Calculations on F8IrNa2Pd in P-1, #2 with r²SCAN yield an other spins edge below the valence band top of 0.01 eV and an other spins edge above the conduction band bottom of 0.98 eV.
Calculations on Zn2Fe7O12 in I41/amd with r²SCAN+U yield an other spins edge below the valence band top of 1.57 eV and an other spins edge above the conduction band bottom of 1.93 eV.
Calculations on W2O2Te3Se4Cl8 in Cc with r²SCAN+U+rVV10 yield an other spins edge below the valence band top of 0.09 eV and an other spins edge above the conduction band bottom of 0.22 eV.
With r²SCAN+U, we obtain for AmCrO6Sr2 in P2_1/c, #14 an other spins edge below the valence band top of 1.31 eV and an other spins edge above the conduction band bottom of 1.78 eV.
Calculations on F6PdSrZn in P312, #149 with r²SCAN yield an other spins edge below the valence band top of 0.41 eV and an other spins edge above the conduction band bottom of 1.75 eV.
Calculations on FeO9Rh2Sr4 in P321, #150 with r²SCAN+U yield an other spins edge below the valence band top of 0.05 eV and an other spins edge above the conduction band bottom of 0.02 eV.
With r²SCAN+U, we obtain for InTaVO6 in C2/c an other spins edge below the valence band top of 1.31 eV and an other spins edge above the conduction band bottom of 0.62 eV.
With r²SCAN+rVV10, we obtain for CrLiP2Se6 in C2, #5 an other spins edge below the valence band top of 0.34 eV and an other spins edge above the conduction band bottom of 0.27 eV.
Calculations on K6PaO6 in R-3 with r²SCAN yield an other spins edge below the valence band top of 0.25 eV and an other spins edge above the conduction band bottom of 2.85 eV.
With r²SCAN+rVV10, we obtain for MnP2S6 in R3 an other spins edge below the valence band top of 0.02 eV and an other spins edge above the conduction band bottom of 0.70 eV.
With r²SCAN+U, we obtain for SrFe2F6 in C2/m an other spins edge below the valence band top of 1.80 eV and an other spins edge above the conduction band bottom of 0.38 eV.
With r²SCAN+U, we obtain for AsF6KNi in P3, #143 an other spins edge below the valence band top of 0.11 eV and an other spins edge above the conduction band bottom of 0.93 eV.
Calculations on Cl6LiW in P1, #1 with r²SCAN+U+rVV10 yield an other spins edge below the valence band top of 0.12 eV and an other spins edge above the conduction band bottom of 0.17 eV.
With r²SCAN, we obtain for Cr4GdO16Rb5 in P2/m, #10 an other spins edge below the valence band top of 0.00 eV and an other spins edge above the conduction band bottom of 0.03 eV.
Calculations on Cl6CrSr2 in P2_1/c, #14 with r²SCAN+U+rVV10 yield an other spins edge below the valence band top of 2.42 eV and an other spins edge above the conduction band bottom of 1.67 eV.
Calculations on Na3PuS6V2 in C2/m, #12 with r²SCAN yield an other spins edge below the valence band top of 1.33 eV and an other spins edge above the conduction band bottom of 1.34 eV.
Calculations on C34H32Cl4CuN6O2 in P-1, #2 with r²SCAN+rVV10 yield an other spins edge below the valence band top of 0.62 eV and an other spins edge above the conduction band bottom of 2.05 eV.
With r²SCAN+rVV10, we obtain for Cl18CsGdNb6 in R3, #146 an other spins edge below the valence band top of 0.00 eV and an other spins edge above the conduction band bottom of 0.00 eV.
Calculations on Cl8NaPb2Pu in P2/m, #10 with r²SCAN+U yield an other spins edge below the valence band top of 0.77 eV and an other spins edge above the conduction band bottom of 1.30 eV.
Calculations on EuGa2(SeO3)4 in P2/m with r²SCAN yield an other spins edge below the valence band top of 4.28 eV and an other spins edge above the conduction band bottom of 0.09 eV.
Calculations on BiO10V5 in P1, #1 with r²SCAN+U yield an other spins edge below the valence band top of 0.27 eV and an other spins edge above the conduction band bottom of 0.97 eV.
Calculations on F2O4V3 in Pc, #7 with r²SCAN+U yield an other spins edge below the valence band top of 2.17 eV and an other spins edge above the conduction band bottom of 1.28 eV.
Calculations on Ac2Cs2PaS6 in C2/m, #12 with r²SCAN+rVV10 yield an other spins edge below the valence band top of 2.27 eV and an other spins edge above the conduction band bottom of 0.08 eV.
With r²SCAN+U, we obtain for Ca2O6PuRb3 in C2/m, #12 an other spins edge below the valence band top of 0.75 eV and an other spins edge above the conduction band bottom of 0.41 eV.
With r²SCAN, we obtain for CeEr3S6 in P2_1/m, #11 an other spins edge below the valence band top of 0.84 eV and an other spins edge above the conduction band bottom of 0.13 eV.
With r²SCAN+U, we obtain for AsO5PuRb in C2/c, #15 an other spins edge below the valence band top of 1.20 eV and an other spins edge above the conduction band bottom of 1.48 eV.
With r²SCAN+U, we obtain for Mn2NbV3O12 in C2/m an other spins edge below the valence band top of 1.76 eV and an other spins edge above the conduction band bottom of 0.22 eV.
Calculations on C24H20Mn3N10O10 in P-1 with r²SCAN+rVV10 yield an other spins edge below the valence band top of 0.12 eV and an other spins edge above the conduction band bottom of 0.02 eV.
With r²SCAN+rVV10, we obtain for C24H32N10NiO10 in P-1, #2 an other spins edge below the valence band top of 0.07 eV and an other spins edge above the conduction band bottom of 0.00 eV.
With r²SCAN+U+rVV10, we obtain for CuI6Rb2V in C2, #5 an other spins edge below the valence band top of 0.08 eV and an other spins edge above the conduction band bottom of 1.61 eV.
With r²SCAN, we obtain for Ga2GeS24V12 in Imm2, #44 an other spins edge below the valence band top of 0.24 eV and an other spins edge above the conduction band bottom of 0.27 eV.
Calculations on Gd6NpO12 in R-3, #148 with r²SCAN+U yield an other spins edge below the valence band top of 0.00 eV and an other spins edge above the conduction band bottom of 0.12 eV.